DFT results

With r2SCAN+rVV10, we obtain for TlS2 (space group #140) (temperature: 700, phases: crystal) a volume of the crystal at 700 K, by ab initio dynamics of 25.55 Å³ per atom. With DFT-r2SCAN, we obtain for LaAl4 (space group #139) (temperature: 700, phases: crystal) a volume of the crystal at 700 K, by ab initio dynamics of 21.92 Å³ per atom.